compound & case & theory & result \\
\hline
CoO(acac) adsorbed on Co(0001) & acac: acetylacetonate & rev-vdW-DF2 & shortest bond from adsorbate Co to surface Co 2.29 Å; shortest bond from adsorbate O to surface Co 1.90 Å; longest C-C bond length within the adsorbate 1.51 Å; longest Co-O bond length within the adsorbate 1.93 Å; longest C-O bond length within the adsorbate 1.31 Å \\
Co(cyclo[CCHCHCHCH])Cp adsorbed on Al/Co-terminated CoAl(110) & - & rev-vdW-DF2 & shortest bond from adsorbate Co to surface Co 2.41 Å; shortest bond from adsorbate Co to surface Al 2.62 Å; shortest bond from adsorbate C to surface Co 1.95 Å; shortest bond from adsorbate C to surface Al 2.38 Å; longest Co-C bond length within the adsorbate 2.12 Å; longest C-C bond length within the adsorbate 1.50 Å \\